HSE06 predicts that a (100)-oriented intermetallic Ta4Nb5 surface (#139) (9.8 Å film) has a computed band gap of 0.00 eV.